Computed values

Q: What does r2SCAN meta-GGA give for a freestanding 1.88 nm thick membrane with (001) surface orientation, made of iridium monosilicide (Pnma) (slab of 24 atomic planes cleaved to leave Si 0.89 Å above the underlying Ir plane on each face, conduction along [010] at 300 K) (remark: not checked against measurements)?
A: The G_ball/W is 15.2 G₀/nm, the Sharvin conductance per unit cross section GSh/A is 0.624 ×10¹⁵ S/m², the ratio of ballistic conductance per cross-sectional area to that of the bulk is 0.917 and the σ/σ_bulk (same constant τ) is 0.754.